Relaxed structures from a DFT study of Co on In's site in InAl3As4 (P-43m)

They can include metastable forms and reference structures, such as a clean host or a free molecule. Learned potentials proposed many of the starting structures, and made any amorphous part.

A periodic cell (Al36As48CoIn11, charge -1, atomic moments summing to 2.5 μB), relaxed in r2SCAN:
96
Lattice="5.7807 11.5614 5.7807 5.7807 5.7807 -11.5614 -5.7807 11.5614 -5.7807" pbc="T T T"
As 1.5 15.84 -13.075
Al 2.883 14.457 -11.567
In -0.001 17.354 -11.576
Al 2.893 20.234 -11.567
As 4.278 10.05 -10.06
As 1.507 13.07 -10.051
As -1.501 15.841 -10.065
As 4.279 15.839 -10.06
As 1.511 18.852 -10.052
As 4.279 21.62 -10.06
Al 5.804 8.625 -8.719
Al 2.892 11.549 -8.675
Al -0.008 14.45 -8.666
Al 5.791 14.46 -8.666
Al 2.89 17.337 -8.667
Al 0.002 20.234 -8.669
Al 5.79 20.236 -8.67
Al 2.892 23.123 -8.669
Al 5.757 26.056 -8.717
As 4.267 7.292 -7.304
As 7.279 10.039 -7.302
As 1.496 10.06 -7.281
As -1.525 13.073 -7.293
As 4.27 13.074 -7.295
As 1.496 15.842 -7.275
As 7.294 15.842 -7.28
As 4.269 18.857 -7.291
As 1.504 21.62 -7.279
As 7.298 21.605 -7.272
As 4.276 24.646 -7.305
As 10.166 18.739 -7.174
Al 2.894 8.668 -5.787
In -0.016 11.574 -5.781
In 5.797 11.572 -5.793
Al -2.94 14.405 -5.756
Al 2.892 14.453 -5.777
Al 8.718 14.498 -5.756
Co 11.56 17.339 -5.78
In -0.012 17.353 -5.763
In 5.791 17.354 -5.782
Al 2.889 20.232 -5.769
Al 8.717 20.187 -5.801
In 5.775 23.129 -5.784
As -4.388 12.955 -4.386
As 10.168 15.948 -4.386
As 1.509 7.29 -4.272
As -1.514 10.06 -4.281
As 4.285 10.062 -4.284
As 1.508 13.071 -4.268
As 7.307 13.081 -4.281
As -1.522 15.821 -4.283
As 4.282 15.84 -4.277
As 1.499 18.863 -4.252
As 7.297 18.851 -4.272
As 4.263 21.628 -4.263
Al 2.885 5.768 -2.887
Al -0.007 8.677 -2.896
Al -2.938 11.581 -2.936
Al 2.893 11.556 -2.889
Al -0.008 14.454 -2.887
Al 5.791 14.451 -2.89
Al -2.885 17.334 -2.883
Al 2.891 17.342 -2.887
Al 8.713 17.315 -2.936
Al 5.779 20.228 -2.895
Al 0.022 20.28 -2.841
Al 2.843 23.096 -2.847
As 1.501 4.269 -1.502
As -1.514 7.289 -1.512
As 4.265 7.293 -1.509
As 1.501 10.058 -1.501
As -1.526 13.064 -1.525
As 4.269 13.076 -1.51
As 1.502 15.839 -1.501
As 7.297 15.846 -1.516
As -1.513 18.862 -1.512
As 4.256 18.865 -1.503
As 1.393 21.729 -1.392
In -0.002 5.781 -0.001
Al 2.894 8.679 0.012
In 0 11.58 0
In 5.779 11.573 0.011
Al 8.665 14.447 -0.001
Al 2.89 14.455 0.011
In 5.776 17.348 -0.004
In -0.003 17.363 -0.002
Al 2.843 20.275 -0.022
As 1.51 7.286 1.511
As 4.281 10.062 1.513
As 1.524 13.063 1.525
As 7.289 13.071 1.517
As 4.289 15.824 1.518
As 1.507 18.857 1.509
Al 2.938 11.582 2.939
Al 5.759 14.405 2.938
Al 2.884 17.334 2.885

A periodic cell (Al36As48CoIn11, charge +1, atomic moments summing to 1.2 μB), relaxed in r2SCAN:
96
Lattice="5.7807 11.5614 5.7807 5.7807 5.7807 -11.5614 -5.7807 11.5614 -5.7807" pbc="T T T"
Al 0.027 14.513 -14.484
Al 2.9 11.567 -14.44
As 4.26 24.639 -13.075
As 1.511 15.849 -13.048
Co 5.773 5.809 -11.566
Al 2.919 8.657 -11.568
In -0.012 11.605 -11.553
Al 2.898 14.468 -11.55
In 0.008 17.368 -11.557
In 5.78 17.366 -11.559
Al 2.889 20.241 -11.565
In 5.776 23.153 -11.557
As 4.283 10.066 -10.067
As -1.499 15.853 -10.056
As 4.27 21.64 -10.061
As 1.512 13.087 -10.042
As 7.285 13.093 -10.047
As 4.275 15.862 -10.05
As 1.512 18.869 -10.045
As 7.289 18.874 -10.04
As 7.295 24.636 -10.041
Al 2.917 5.831 -8.706
Al 5.764 8.634 -8.718
Al -0.01 8.699 -8.663
Al 2.893 11.566 -8.671
Al 8.655 11.562 -8.681
Al 0.006 14.481 -8.663
Al 5.776 14.477 -8.668
Al 2.888 17.362 -8.657
Al 5.775 20.259 -8.668
Al 2.893 23.149 -8.676
Al -2.927 11.614 -8.636
Al 8.684 17.378 -8.648
As 4.273 7.306 -7.279
As 7.277 10.032 -7.315
As 1.506 10.07 -7.283
As -1.497 13.089 -7.283
As 4.266 13.091 -7.294
As 1.5 15.865 -7.263
As 7.275 15.875 -7.29
As 4.256 18.889 -7.282
As 1.498 21.649 -7.283
As 7.287 21.623 -7.266
As 4.28 24.678 -7.317
As 10.168 18.715 -7.16
Al 2.898 2.92 -5.788
In 0.004 5.819 -5.786
Al 2.895 8.697 -5.775
In 0.01 11.588 -5.773
In 5.796 11.589 -5.807
Al -2.933 14.421 -5.793
Al 2.89 14.475 -5.769
Al 8.706 14.525 -5.809
In -0.024 17.374 -5.758
In 5.763 17.377 -5.783
Al 2.869 20.263 -5.768
Al -2.919 8.731 -5.748
As -4.379 12.901 -4.384
As 10.196 15.987 -4.391
As 1.522 7.299 -4.265
As -1.482 10.072 -4.266
As 4.295 10.083 -4.28
As 1.515 13.089 -4.263
As 7.321 13.116 -4.293
As -1.532 15.818 -4.277
As 4.269 15.868 -4.27
As 7.277 18.879 -4.282
As 1.483 18.901 -4.227
As 4.239 21.647 -4.247
Al -0.007 2.871 -2.852
Al 2.897 5.786 -2.883
Al 0.015 8.686 -2.885
Al 5.787 8.693 -2.888
Al -2.9 11.558 -2.901
Al 2.899 11.578 -2.888
Al -0.003 14.464 -2.884
Al 5.781 14.475 -2.901
Al 2.878 17.369 -2.875
Al -0.034 20.308 -2.839
As 1.496 4.285 -1.498
As -1.504 7.313 -1.507
As 4.268 7.314 -1.503
As 1.51 10.078 -1.499
As -1.519 13.08 -1.518
As 4.27 13.101 -1.512
As 1.497 15.858 -1.496
As 7.306 15.861 -1.536
As 4.242 18.897 -1.496
As 1.39 21.77 -1.351
In -0.001 5.807 -0.001
Al 2.887 8.694 0.007
In 5.771 11.595 -0.002
Al 2.886 14.472 0.008
As 4.268 10.091 1.508
As 7.279 13.099 1.503
As 4.293 15.835 1.516

A periodic cell (Al18As24CoIn5, charge +2), relaxed in HSE06:
48
Lattice="-5.7807 -5.7807 5.7807 -5.7807 5.7807 5.7807 -5.7807 0 -11.5614" pbc="T T T"
Al -8.644 0.082 -8.688
As -7.32 1.552 -7.242
Al -8.688 -2.907 -5.863
In -5.802 -0.005 -5.749
Al -8.71 2.943 -5.711
As -10.233 -4.446 -4.462
As -7.334 -1.558 -4.296
As -10.046 1.485 -4.275
Al -11.634 -2.915 -2.919
Al -2.876 -0.057 -2.868
Al -8.662 -0.029 -2.887
Al -11.485 2.944 -2.943
Al -5.768 2.863 -2.878
As -7.318 -4.299 -1.556
As -10.05 -1.577 -1.557
As -13.039 1.557 -1.571
As -4.32 -1.5 -1.512
As -7.284 1.483 -1.499
As -10.06 4.298 -1.49
As -16.007 -1.301 -1.329
In -11.539 -0.008 -0.07
Al -8.669 -2.931 -0.008
In -5.797 -0.006 0.048
Al -8.671 2.876 -0.008
As -1.356 -1.318 1.33
As -10.026 -4.297 1.537
As -7.287 -1.571 1.537
As -13.019 -1.498 1.491
As -10.055 1.484 1.485
As -7.281 4.3 1.474
As -4.307 1.56 1.558
Al -14.465 -0.06 2.849
Al -5.716 -2.915 2.902
Al -8.679 -0.031 2.872
Al -11.577 2.862 2.86
Al -5.859 2.947 2.929
As -4.245 -1.479 4.231
As -10.006 -1.564 4.278
As -7.299 1.487 4.26
As -7.111 -4.448 4.451
In -11.535 -0.009 5.728
Al -8.639 2.938 5.699
Co -5.79 -5.768 5.786
In -5.779 0.009 5.769
Al -8.649 -2.909 5.851
As -10.03 1.547 7.235
As -7.315 -1.47 7.313
Al -8.699 0.08 8.674

A periodic cell (Al18As24CoIn5, charge +2), relaxed in HSE06:
48
Lattice="-5.7807 -5.7807 5.7807 -5.7807 5.7807 5.7807 -5.7807 0 -11.5614" pbc="T T T"
As -7.303 1.53 -7.266
Al -8.674 -2.897 -5.837
In -5.79 -0.006 -5.769
Al -8.681 2.924 -5.736
As -10.132 -4.374 -4.381
As -7.31 -1.531 -4.294
As -10.048 1.501 -4.283
Al -11.602 -2.91 -2.912
Al -8.666 -0.018 -2.898
Al -2.894 -0.039 -2.882
Al -11.499 2.935 -2.927
Al -5.776 2.867 -2.879
As -13.046 1.545 -1.557
As -7.296 -4.287 -1.538
As -10.042 -1.55 -1.539
As -4.315 -1.498 -1.512
As -7.288 1.487 -1.499
As -10.051 4.294 -1.497
As -15.905 -1.397 -1.423
In -11.546 -0.009 -0.055
Al -8.67 -2.926 -0.007
In -5.793 -0.005 0.033
Al -8.67 2.881 -0.009
As -1.449 -1.403 1.418
As -10.047 -4.287 1.521
As -13.026 -1.494 1.496
As -7.292 -1.547 1.52
As -10.051 1.489 1.485
As -7.292 4.3 1.48
As -4.299 1.547 1.55
Al -5.745 -2.912 2.897
Al -14.449 -0.041 2.868
Al -8.674 -0.022 2.879
Al -2.891 0.046 2.891
Al -11.572 2.868 2.861
Al -5.851 2.938 2.914
As -10.031 -1.536 4.272
As -4.271 -1.497 4.255
As -7.297 1.498 4.269
As -7.216 -4.371 4.371
In -11.546 -0.009 5.747
Al -8.663 2.921 5.721
Co -5.786 -5.777 5.777
Al -8.67 -2.897 5.826
In -5.78 0.01 5.772
As -7.293 -1.491 7.293
As -10.044 1.527 7.254
Al -8.672 0.047 8.658

A periodic cell (Al18As24CoIn5, net moment 2 μB), relaxed in HSE06:
48
Lattice="-5.7807 -5.7807 5.7807 -5.7807 5.7807 5.7807 -5.7807 0 -11.5614" pbc="T T T"
As -7.316 1.528 -7.265
Al -8.709 -2.955 -5.796
In -5.813 -0.007 -5.783
Al -8.699 2.967 -5.787
As -10.131 -4.423 -4.338
As -13.051 -1.518 -4.288
As -7.321 -1.538 -4.295
As -10.059 1.53 -4.295
Al -11.565 -2.952 -2.925
Al -8.679 0.002 -2.909
Al -2.895 -0.001 -2.897
Al -11.543 2.962 -2.932
As -7.276 -4.283 -1.501
As -10.057 -1.535 -1.541
As -4.297 -1.492 -1.515
As -13.043 1.531 -1.549
As -7.282 1.489 -1.503
As -10.051 4.291 -1.492
As -15.895 -1.345 -1.442
Al -8.672 -2.898 -0.002
In -11.548 0 -0.038
In -5.788 -0.007 0.03
Al -8.665 2.888 -0.001
As -1.45 -1.341 1.44
As -10.067 -4.287 1.497
As -13.046 -1.485 1.503
As -7.282 -1.539 1.537
As -10.053 1.493 1.499
As -4.301 1.529 1.536
As -7.28 4.296 1.489
Al -5.774 -2.958 2.925
Al -11.555 -2.891 2.89
Al -14.445 0.002 2.891
Al -8.66 0.001 2.903
Al -2.908 0.019 2.904
Al -11.569 2.885 2.882
Al -5.779 2.966 2.925
As -10.02 -1.536 4.287
As -4.286 -1.52 4.28
As -7.274 1.532 4.282
As -7.229 -4.425 4.35
Al -8.637 -2.949 5.79
In -11.524 -0.002 5.771
In -5.78 0.008 5.777
Al -8.639 2.963 5.766
As -10.018 1.528 7.265
Al -8.653 0.003 8.653
Co -11.555 0.004 11.555

A periodic cell (Al18As24CoIn5, charge -1, net moment 3 μB), relaxed in HSE06:
48
Lattice="-5.7807 -5.7807 5.7807 -5.7807 5.7807 5.7807 -5.7807 0 -11.5614" pbc="T T T"
Al -8.635 -0.021 -8.704
As -7.297 1.519 -7.293
Al -8.71 -2.925 -5.769
In -5.789 0.002 -5.792
Al -8.706 2.927 -5.812
As -10.151 -4.364 -4.374
As -7.295 -1.514 -4.284
As -10.056 1.516 -4.28
Al -11.547 -2.926 -2.934
Al -5.782 -2.886 -2.89
Al -8.675 0.002 -2.898
Al -2.85 0.029 -2.854
Al -11.588 2.928 -2.931
As -7.291 -4.283 -1.515
As -10.058 -1.518 -1.521
As -4.265 -1.503 -1.509
As -13.075 1.522 -1.527
As -7.281 1.5 -1.502
As -10.054 4.279 -1.518
Al -8.67 -2.892 -0.002
In -11.575 0 -0.027
In -5.762 0 0.017
Al -8.669 2.901 -0.002
As -1.412 -1.408 1.408
As -10.05 -4.284 1.509
As -13.074 -1.502 1.501
As -7.279 -1.516 1.513
As -10.059 1.5 1.496
As -4.264 1.522 1.521
As -7.284 4.281 1.512
Al -14.489 0.029 2.847
Al -11.559 -2.886 2.883
Al -5.794 -2.927 2.927
Al -8.664 0.002 2.891
Al -5.752 2.928 2.925
As -10.042 -1.516 4.277
As -4.263 -1.506 4.263
As -7.284 1.516 4.275
As -7.19 -4.364 4.369
Co -5.78 -5.777 5.778
Al -8.629 -2.925 5.764
In -11.548 0.002 5.782
In -5.778 -0.007 5.776
Al -8.635 2.927 5.806
As -7.294 -1.503 7.292
As -10.043 1.518 7.287
Al -8.705 -0.022 8.699
As -10.149 -1.408 10.149

A periodic cell (Al18As24CoIn5, charge -2, net moment 2 μB), relaxed in HSE06 with forces of up to 0.11 eV/Å left:
48
Lattice="-5.7807 -5.7807 5.7807 -5.7807 5.7807 5.7807 -5.7807 0 -11.5614" pbc="T T T"
As -7.292 1.516 -7.301
In -5.787 0.005 -5.799
Al -8.707 2.935 -5.838
Al -8.742 -2.95 -5.741
As -10.208 -4.407 -4.422
As -7.3 -1.508 -4.289
As -10.059 1.532 -4.281
Al -11.524 -2.948 -2.96
Al -5.785 -2.87 -2.884
Al -8.678 0.014 -2.902
Al -11.618 2.939 -2.934
Al -2.822 0.068 -2.827
As -7.293 -4.277 -1.514
As -10.063 -1.509 -1.522
As -4.25 -1.5 -1.512
As -13.083 1.521 -1.516
As -7.279 1.511 -1.502
As -10.053 4.281 -1.53
Al -8.671 -2.876 -0.001
In -11.584 0 -0.021
In -5.754 0 0.013
Al -8.67 2.916 -0.002
As -1.424 -1.386 1.424
As -10.048 -4.279 1.51
As -13.09 -1.497 1.507
As -7.274 -1.51 1.517
As -10.062 1.511 1.497
As -4.257 1.518 1.512
As -7.287 4.284 1.524
Al -14.519 0.068 2.823
Al -11.557 -2.87 2.878
Al -8.662 0.014 2.894
Al -2.862 -0.038 2.863
Al -5.726 2.935 2.925
Al -5.816 -2.951 2.956
As -10.04 -1.507 4.281
As -4.274 -1.513 4.274
As -7.283 1.532 4.277
As -7.137 -4.405 4.42
Al -8.601 -2.948 5.738
In -11.551 0.005 5.789
In -5.779 -0.007 5.777
Al -8.628 2.94 5.836
Co -5.77 5.67 5.766
As -7.286 -1.511 7.282
As -10.048 1.517 7.293
Al -8.696 -0.033 8.691
As -10.123 -1.401 10.122

A periodic cell (Al18As24CoIn5, charge -4), relaxed in HSE06:
48
Lattice="-5.7807 -5.7807 5.7807 -5.7807 5.7807 5.7807 -5.7807 0 -11.5614" pbc="T T T"
As -7.32 1.492 -7.334
Al -8.767 2.941 -5.892
In -5.803 0.011 -5.813
Al -8.8 -2.998 -5.727
As -10.281 -4.481 -4.466
As -12.847 4.451 -4.492
As -7.315 -1.514 -4.297
As -10.079 1.522 -4.293
Al -11.53 -2.985 -2.993
Al -11.677 2.932 -2.969
Al -5.795 -2.859 -2.877
Al -8.697 0.011 -2.913
Al -2.795 0.068 -2.814
As -7.311 -4.273 -1.514
As -10.085 -1.51 -1.525
As -4.237 -1.512 -1.506
As -13.133 1.493 -1.52
As -7.29 1.509 -1.511
As -10.081 4.259 -1.543
Al -8.68 -2.856 -0.002
In -11.617 -0.006 -0.025
In -5.749 -0.005 0.005
Al -8.684 2.916 -0.007
As -10.056 -4.275 1.503
As -13.127 -1.512 1.489
As -7.27 -1.508 1.516
As -10.081 1.509 1.495
As -4.231 1.491 1.501
As -7.281 4.259 1.525
Al -2.795 -0.11 2.775
Al -14.565 0.068 2.795
Al -11.574 -2.861 2.86
Al -8.668 0.013 2.893
Al -5.69 2.924 2.949
Al -5.829 -2.994 2.978
As -4.257 -1.536 4.243
As -10.051 -1.514 4.276
As -7.288 1.521 4.28
As -7.085 -4.481 4.454
As -4.506 4.438 4.464
Al -8.565 -2.99 5.709
In -5.788 -0.059 5.769
In -11.56 0.011 5.793
Al -8.594 2.948 5.876
As -7.32 -1.53 7.299
As -10.041 1.494 7.311
Al -8.787 -0.106 8.765
Co -11.563 -0.002 11.543

A periodic cell (Al18As24CoIn5, charge -4), relaxed in HSE06:
48
Lattice="-5.7807 -5.7807 5.7807 -5.7807 5.7807 5.7807 -5.7807 0 -11.5614" pbc="T T T"
As -7.307 1.493 -7.31
As -10.168 4.376 -7.162
In -5.803 -0.019 -5.811
Al -8.72 2.91 -5.843
Al -8.746 -2.969 -5.739
As -10.192 -4.429 -4.403
As -12.93 4.392 -4.4
As -7.308 -1.529 -4.289
As -10.071 1.506 -4.287
Al -11.53 -2.971 -2.96
Al -5.789 -2.892 -2.885
Al -8.687 -0.006 -2.905
Al -2.868 0.033 -2.866
Al -11.626 2.916 -2.942
Al -5.793 2.893 -2.908
As -7.303 -4.291 -1.51
As -10.074 -1.529 -1.53
As -4.258 -1.519 -1.503
As -13.092 1.502 -1.515
As -7.291 1.496 -1.507
As -10.062 4.259 -1.529
Al -8.683 -2.891 -0.005
In -11.586 -0.019 -0.025
In -5.766 -0.002 -0.004
Al -8.677 2.896 0
As -10.075 -4.295 1.49
As -13.095 -1.513 1.493
As -7.281 -1.509 1.502
As -10.072 1.491 1.494
As -4.269 1.501 1.511
As -7.283 4.267 1.519
Al -2.843 -0.07 2.83
Al -14.513 0.042 2.834
Al -5.821 -2.938 2.928
Al -8.669 0.002 2.895
Al -5.724 2.923 2.941
As -7.245 -4.342 4.332
As -10.062 -1.514 4.278
As -4.27 -1.524 4.261
As -7.287 1.516 4.282
Co -5.844 -5.736 5.69
Al -8.639 -2.933 5.749
In -11.562 0.005 5.789
In -5.786 -0.026 5.77
Al -8.618 2.929 5.848
As -7.298 -1.518 7.292
As -10.051 1.505 7.3
Al -8.725 -0.063 8.72

A periodic cell (Al18As24CoIn5, net moment 4 μB), relaxed in HSE06:
48
Lattice="-5.7807 -5.7807 5.7807 -5.7807 5.7807 5.7807 -5.7807 0 -11.5614" pbc="T T T"
Al -8.64 0.019 -8.697
As -7.287 1.524 -7.282
Al -8.691 -2.898 -5.793
In -5.78 0.001 -5.775
Al -8.696 2.909 -5.782
As -10.143 -4.36 -4.398
As -7.294 -1.517 -4.283
As -10.049 1.498 -4.273
Al -11.571 -2.917 -2.935
Al -8.668 -0.009 -2.889
Al -2.859 -0.004 -2.854
Al -11.562 2.927 -2.943
Al -5.78 2.888 -2.889
As -7.3 -4.282 -1.533
As -10.056 -1.536 -1.527
As -4.276 -1.509 -1.501
As -13.067 1.54 -1.533
As -7.284 1.499 -1.495
As -10.062 4.28 -1.518
As -15.918 -1.402 -1.39
Al -8.669 -2.905 -0.002
In -11.566 0 -0.037
In -5.77 0 0.026
Co 0.001 0 0.001
Al -8.67 2.902 -0.002
As -1.427 -1.404 1.387
As -10.039 -4.283 1.525
As -13.061 -1.507 1.493
As -7.279 -1.534 1.52
As -10.054 1.497 1.49
As -4.274 1.54 1.527
As -7.276 4.282 1.51
Al -14.479 -0.004 2.846
Al -5.771 -2.92 2.929
Al -8.671 -0.01 2.882
Al -11.561 2.888 2.881
Al -5.778 2.928 2.936
As -10.044 -1.519 4.275
As -4.256 -1.491 4.253
As -7.29 1.498 4.266
As -7.199 -4.363 4.397
Al -8.648 -2.897 5.789
In -11.556 0.001 5.764
In -5.778 -0.002 5.776
Al -8.644 2.907 5.776
As -7.303 -1.487 7.301
As -10.053 1.523 7.276
Al -8.701 0.018 8.692

A periodic cell (Al18As24CoIn5, charge +1, net moment 3 μB), relaxed in HSE06:
48
Lattice="-5.7807 -5.7807 5.7807 -5.7807 5.7807 5.7807 -5.7807 0 -11.5614" pbc="T T T"
As -7.334 1.535 -7.254
Al -8.689 -2.944 -5.828
In -5.82 -0.01 -5.774
Al -8.684 2.973 -5.747
As -10.127 -4.433 -4.343
As -7.329 -1.551 -4.29
As -10.055 1.531 -4.296
Al -11.596 -2.95 -2.914
Al -8.681 -0.005 -2.909
Al -2.909 -0.018 -2.903
Al -5.771 2.874 -2.882
Al -11.501 2.974 -2.929
As -10.05 -1.555 -1.55
As -13.032 1.546 -1.573
As -7.278 -4.292 -1.507
As -4.318 -1.487 -1.524
As -7.285 1.476 -1.503
As -10.041 4.301 -1.478
As -15.88 -1.325 -1.438
Al -8.673 -2.917 -0.003
In -11.539 -0.001 -0.05
In -5.795 -0.007 0.044
Al -8.663 2.873 -0.001
As -1.46 -1.318 1.439
As -10.066 -4.296 1.502
As -7.29 -1.557 1.544
As -13.023 -1.481 1.513
As -10.049 1.481 1.498
As -7.29 4.309 1.477
As -4.312 1.545 1.559
Al -5.748 -2.954 2.912
Al -14.43 -0.018 2.898
Al -8.657 -0.004 2.902
Al -2.924 0.042 2.92
Al -11.571 2.868 2.874
Al -5.823 2.977 2.92
As -10.012 -1.545 4.281
As -4.288 -1.52 4.279
As -7.278 1.533 4.285
As -7.236 -4.431 4.357
Al -8.652 2.971 5.73
Al -8.656 -2.938 5.817
In -11.517 -0.002 5.761
In -5.78 0.013 5.778
As -7.272 -1.518 7.274
As -10.003 1.536 7.257
Al -8.635 0.026 8.637
Co -11.556 0.002 11.55

A periodic cell (Al18As24CoIn5, charge +1, net moment 5 μB), relaxed in HSE06:
48
Lattice="-5.7807 -5.7807 5.7807 -5.7807 5.7807 5.7807 -5.7807 0 -11.5614" pbc="T T T"
Al -8.654 0.049 -8.681
As -7.3 1.535 -7.261
Al -8.687 -2.901 -5.822
In -5.79 -0.001 -5.762
Al -8.696 2.921 -5.746
As -10.142 -4.358 -4.365
As -7.31 -1.535 -4.287
As -10.048 1.491 -4.275
Al -11.599 -2.904 -2.913
Al -8.664 -0.016 -2.89
Al -2.877 -0.027 -2.874
Al -11.521 2.921 -2.925
Al -5.776 2.88 -2.885
As -7.301 -4.283 -1.532
As -10.054 -1.544 -1.534
As -4.293 -1.502 -1.504
As -13.051 1.539 -1.538
As -7.285 1.495 -1.5
As -10.06 4.287 -1.498
As -15.921 -1.396 -1.416
Al -8.669 -2.907 -0.003
In -11.549 -0.003 -0.038
In -5.787 -0.003 0.028
Co -0.003 0.001 0
Al -8.67 2.888 -0.002
As -1.427 -1.403 1.418
As -10.038 -4.281 1.525
As -13.043 -1.499 1.495
As -7.283 -1.542 1.526
As -10.054 1.495 1.495
As -4.291 1.54 1.533
As -7.278 4.29 1.49
Al -5.744 -2.904 2.905
Al -14.461 -0.027 2.866
Al -8.674 -0.016 2.883
Al -11.566 2.88 2.877
Al -5.819 2.924 2.918
As -10.027 -1.54 4.277
As -4.255 -1.485 4.252
As -7.29 1.492 4.268
As -7.199 -4.359 4.361
Al -8.644 2.917 5.741
Al -8.65 -2.9 5.818
In -11.544 -0.003 5.751
In -5.778 0.002 5.775
As -7.302 -1.48 7.303
As -10.043 1.533 7.258
Al -8.686 0.048 8.675

A periodic cell (Al18As24CoIn5, charge +1, net moment 1 μB), relaxed in HSE06:
48
Lattice="-5.7807 -5.7807 5.7807 -5.7807 5.7807 5.7807 -5.7807 0 -11.5614" pbc="T T T"
As -7.307 1.517 -7.26
Al -8.679 -2.915 -5.838
In -5.787 -0.007 -5.768
Al -8.686 2.944 -5.778
As -10.121 -4.373 -4.367
As -7.319 -1.533 -4.295
As -10.052 1.523 -4.296
Al -11.612 -2.933 -2.924
Al -8.678 -0.002 -2.904
Al -2.891 -0.045 -2.869
Al -5.771 2.879 -2.878
Al -11.529 2.962 -2.95
As -10.058 -1.551 -1.55
As -13.041 1.543 -1.568
As -7.306 -4.285 -1.532
As -4.315 -1.513 -1.505
As -7.278 1.482 -1.494
As -10.052 4.285 -1.493
As -15.876 -1.344 -1.413
In -11.554 0.002 -0.052
Al -8.673 -2.908 -0.002
In -5.779 -0.004 0.043
Al -8.663 2.879 -0.001
As -1.466 -1.34 1.417
As -10.039 -4.288 1.526
As -7.28 -1.552 1.544
As -13.027 -1.505 1.491
As -10.055 1.486 1.489
As -7.278 4.295 1.492
As -4.303 1.543 1.554
Al -5.736 -2.938 2.925
Al -14.448 -0.049 2.866
Al -8.66 -0.001 2.897
Al -2.899 0.031 2.894
Al -11.573 2.874 2.868
Al -5.793 2.967 2.943
As -10.024 -1.528 4.284
As -4.273 -1.492 4.269
As -7.281 1.526 4.284
As -7.237 -4.377 4.386
Al -8.667 -2.908 5.826
In -11.548 0 5.755
In -5.781 0.013 5.778
Al -8.652 2.943 5.76
Co -5.772 5.748 5.768
As -7.287 -1.491 7.283
As -10.031 1.518 7.263
Al -8.663 0.015 8.663

A periodic cell (Al18As24CoIn5, charge +2), relaxed in DD-RSH-CAM:
48
Lattice="-5.7807 -5.7807 5.7807 -5.7807 5.7807 5.7807 -5.7807 0 -11.5614" pbc="T T T"
As -7.34 1.55 -7.261
Co -11.555 -5.759 -5.758
Al -8.687 -2.91 -5.846
In -5.815 -0.002 -5.775
Al -8.708 2.98 -5.738
As -10.12 -4.435 -4.365
As -7.324 -1.542 -4.295
As -10.067 1.53 -4.298
Al -11.607 -2.929 -2.913
Al -2.914 -0.08 -2.911
Al -8.674 0.005 -2.917
Al -5.775 2.863 -2.873
Al -11.508 2.982 -2.947
As -10.031 -1.552 -1.556
As -13.047 1.552 -1.577
As -7.286 -4.298 -1.514
As -4.324 -1.498 -1.514
As -7.283 1.47 -1.508
As -10.049 4.298 -1.484
In -11.557 -0.021 -0.073
Al -8.658 -2.922 -0.005
Al -8.668 2.859 -0.024
In -5.785 0.001 0.055
As -1.449 -1.308 1.413
As -10.048 -4.284 1.518
As -7.278 -1.563 1.533
As -13.027 -1.489 1.517
As -10.044 1.488 1.5
As -7.29 4.291 1.464
As -4.304 1.553 1.562
Al -5.757 -2.963 2.904
Al -14.431 -0.025 2.898
Al -8.658 -0.044 2.89
Al -2.921 0.044 2.902
Al -11.583 2.859 2.872
Al -5.816 2.968 2.915
As -10.01 -1.563 4.279
As -4.289 -1.515 4.254
As -7.293 1.537 4.264
As -7.203 -4.464 4.359
Al -8.648 2.96 5.742
Al -8.646 -2.959 5.808
In -11.513 -0.011 5.755
In -5.79 0.005 5.771
As -10.012 1.541 7.244
As -7.292 -1.517 7.282
Al -8.67 0.033 8.63
As -10.149 -1.293 10.149

A periodic cell (Al18As24CoIn5, charge +2), relaxed in DD-RSH-CAM:
48
Lattice="-5.7807 -5.7807 5.7807 -5.7807 5.7807 5.7807 -5.7807 0 -11.5614" pbc="T T T"
As -7.302 1.523 -7.281
Al -8.673 -2.892 -5.823
In -5.785 -0.004 -5.775
Al -8.672 2.907 -5.746
As -10.08 -4.336 -4.332
As -7.305 -1.522 -4.291
As -10.045 1.498 -4.286
Al -11.593 -2.908 -2.913
Al -8.667 -0.016 -2.897
Al -2.905 -0.028 -2.89
Al -11.497 2.922 -2.92
Al -5.777 2.874 -2.88
As -13.052 1.548 -1.552
As -7.292 -4.279 -1.531
As -15.856 -1.456 -1.476
As -10.04 -1.544 -1.537
As -4.308 -1.499 -1.511
As -7.288 1.492 -1.501
As -10.048 4.29 -1.5
Al -8.669 -2.918 -0.007
In -11.543 -0.005 -0.047
In -5.795 -0.006 0.026
Al -8.663 2.889 -0.01
As -10.051 -4.273 1.517
As -13.032 -1.498 1.492
As -7.295 -1.539 1.518
As -1.498 -1.462 1.468
As -10.044 1.505 1.488
As -4.294 1.547 1.54
As -7.296 4.301 1.489
Al -5.755 -2.906 2.897
Al -14.436 -0.04 2.879
Al -8.673 -0.016 2.879
Al -2.907 0.034 2.893
Al -11.572 2.873 2.866
Al -5.851 2.925 2.903
As -7.268 -4.327 4.324
As -10.033 -1.526 4.266
As -4.276 -1.501 4.262
As -7.301 1.503 4.272
Al -8.679 2.905 5.731
Al -8.672 -2.888 5.813
In -11.549 -0.01 5.751
In -5.78 0.009 5.773
Co -5.783 5.775 5.774
As -7.288 -1.496 7.289
As -10.053 1.519 7.269
Al -8.66 0.036 8.654
